bismuth tellurobromide (P21/m, monoclinic); DD-RSH-CAM; calculated band gap: 1.90 eV [measured: BiTeBr (P3m1): band gap 0.47 eV (295 K, indirect, absorption edge)]
NaLi2Ta3O6 (Cm, monoclinic); DFT-LDA; calculated smallest direct gap: 1.940 eV